Computed values

Ba₆AuP₂ (C2/m) by r2SCAN+rVV10 => single-layer thickness (outermost atoms, center to center) 3.46 Å, basal spacing of the crystal 7.61 Å, shortest interlayer contact 4.67 Å
PtV2Te6 (C2/m) by r2SCAN+rVV10 => single-layer thickness (outermost atoms, center to center) 3.67 Å, basal spacing of the crystal 6.09 Å, shortest interlayer contact 3.70 Å
Zn₄(P₂S₆)₃ (C2/m) by r2SCAN+rVV10 => single-layer thickness (outermost atoms, center to center) 4.60 Å, basal spacing of the crystal 6.50 Å, shortest interlayer contact 3.51 Å
BaRuSi (Cmcm) by r2SCAN+rVV10 => single-layer thickness (outermost atoms, center to center) 5.14 Å, basal spacing of the crystal 9.54 Å, shortest interlayer contact 4.77 Å
copper(II) selenite (C2/m) by r2SCAN+rVV10 => single-layer thickness (outermost atoms, center to center) 4.17 Å, basal spacing of the crystal 6.06 Å, shortest interlayer contact 3.13 Å
lutetium(III) chloride (R3̄) by r2SCAN+rVV10 => single-layer thickness (outermost atoms, center to center) 2.92 Å, strain ε of the layer when freed from the bulk 0.3 %, basal spacing of the crystal 5.91 Å, shortest interlayer contact 3.69 Å
Ca₃Te₂ (R3̄m) by r2SCAN+rVV10 => single-layer thickness (outermost atoms, center to center) 7.55 Å, strain ε of the layer when freed from the bulk -1.2 %, basal spacing of the crystal 10.77 Å, shortest interlayer contact 4.13 Å
PdB2S4O16 (P-1) by r2SCAN+rVV10 => single-layer thickness (outermost atoms, center to center) 5.42 Å, basal spacing of the crystal 5.16 Å, shortest interlayer contact 2.79 Å